Simulation summary

Compound	Space group	System	Method	Remark	Result
ScIn2AlN4	P3m1	Sn substituting for Al, 1 in 4	SOGGA11	-	calculated max. energy gap near EF 0.790 eV; calculated HOMO-LUMO gap 0.000 eV
cubic MnFeAs	F4̄3m	(110)-oriented surface, film 9.6 angstroms in thickness	GGA-PBEsol	doubtful	workfunction 4.55 eV
orthorhombic Sc₄BiSe₃	Fmmm	-	HSE12	-	calculated band gap Eg 0.00 eV
orthorhombic Pb₂Sn₂SeS₂Te	Amm2	-	HSE	doubtful: it includes the strain energy of another functional's geometry	energy relative to the composition-weighted average of Pb₂Sn₂S₃Te and Pb₂Sn₂Se₃Te in their Amm2 forms 4.189 meV atom⁻¹
tetragonal NaAg₂Cl₃	I4/mmm	(100)-oriented surface, film 5.8 angstroms in thickness	HISS	-	calculated band gap Eg 3.63 eV
monoclinic ordered Hf₀.₄Zr₀.₆Se₂	C2/m	-	r2SCAN+D3(BJ)-ATM	-	mh* (harmonic average over directions) 0.563 m0
CsRbLi2Br4	Imm2	-	r²SCAN	-	formation energy -1.97 eV per atom
V-phase Sc₂AlSi₂	-	(100)-oriented surface, film 19.6 angstroms in thickness	SevenNet-0 (machine-learned potential)	-	E_surf 1.35 J/m²
Co2Pt2NiAl	P4mm	(110) surface, 7.6 Å film	r²SCAN	doubtful	density of states within about 0.2 eV of the Fermi energy 0.711 states/eV per atom; spin polarization around the Fermi energy -40.99 %
Cd3Zn5Te8	R3m	neutral Cd-on-Zn antisite (site 5 of 5), 48-atom cell, from the pure elements	r2SCAN+D4	doubtful: it includes the strain energy of another functional's geometry	ΔEf -0.09 eV
rhombohedral Y₂Ni₂Se	R3̄m	(112̄0)-oriented surface, film 7.8 angstroms in thickness	HSE	doubtful: it includes the strain energy of another functional's geometry	E_surf 1.23 J/m²
monoclinic Li₂ZnSiS₂Te₂	C2	-	HSE	-	calculated band gap Eg 2.73 eV
hexagonal TaWGe	P6̄2m	-	AM05	-	density of states within about 0.4 eV of the Fermi energy 0.407 states/eV per atom
tetragonal LaY₂In₉	P4/mmm	Zr incorporated on the Y sublattice, 1 in every 4 substituted	r²SCAN	-	lattice constant a 4.642 Å; cell parameter along the c axis 13.92 Å; mean dopant-site bond length (CN = 12) 3.220 Å; volume change per atom -1.445 %
Ni2AuIn2	P3m1	Cu substituting for Ni (next to 6 Au, 2 In and 3 Ni), 1 in 12	LDA	-	density of states within about 0.4 eV of the Fermi energy 0.548 states/eV per atom
hexagonal Hf₅NiSb₃	P6₃/mcm	neutral Ni vacancy defect, supercell of 36 atoms	GGA-PBEsol	-	density of states within about 0.4 eV of the Fermi energy 0.641 states/eV per atom
MnIr8	I4/mmm	-	GGA-PBEsol	-	lattice constant a 8.071 Å; cell parameter along the c axis 3.801 Å
triclinic ordered CdAs₁.₇₅P₀.₂₅	P1	-	mTASK	-	calculated band gap Eg 1.88 eV
Fe4Ni3Pt3Cu2	I4/mmm	-	GGA-PBEsol	-	volume 12.1 A^3/atom
Zn2Ga	I4/mmm	-	r²SCAN	-	density of states within about 0.4 eV of the Fermi energy 0.235 states/eV per atom
monoclinic In₂GaAl₂BAs₆	Cm	-	HSE	-	average nearest-neighbor distance around Ga (CN = 4) 2.424 Å; average nearest-neighbor distance around In (CN = 4) 2.613 Å
D019 Ti₃Sn	P6₃/mmc	Ag incorporated on the Sn sublattice, Ag doping level: 25%	r²SCAN	-	lattice constant a 5.857 Å; cell parameter along the c axis 4.748 Å; mean dopant-site bond length (CN = 12) 2.923 Å; volume change per atom -1.095 %
tetragonal Na₂CdSiS₄	I4̄2m	-	PET-OMAD-S (machine-learned potential)	-	formation energy -0.92 eV per atom
U2Ir2Ga	P4/mbm	-	r²SCAN	-	magnetic moment 0.68 Bohr magnetons per atom
rhombohedral Pd₂NiSn₄	R3̄m	-	r²SCAN	-	formation energy -0.32 eV per atom
tetragonal MnCoGa	I4mm	(100)-oriented surface, film 7.4 angstroms in thickness	GGA-PBEsol	-	magnetic moment 1.52 Bohr magnetons per atom
ScAl2N3	Cm	-	SCAN	doubtful: it includes the strain energy of another functional's geometry	formation energy -1.69 eV per atom
3R β-CuCNS	-	Ti incorporated on the Cu sublattice, 1 in every 16 substituted	LDA	-	total spin magnetic moment of the cell 3.002 μ_B; largest atomic spin magnetic moment 1.701 μ_B
tetragonal TiRu₅Si₄	P4/mmm	-	PET-MAD-S 1.6 (machine-learned potential)	-	volume 12.8 A^3/atom
RbCl2F	P4/mmm	-	PET-MAD-S 1.6 (machine-learned potential)	-	formation energy -1.55 eV per atom
hexagonal ScOsGe	P6̄2m	(101̄0)-oriented surface, film 6.0 angstroms in thickness	GGA-PBEsol	-	workfunction 4.01 eV
NiAg2Zn5	I4/mmm	neutral Ni vacancy, 32-atom cell	vdW-DF2	-	density of states within about 0.4 eV of the Fermi energy 0.270 states/eV per atom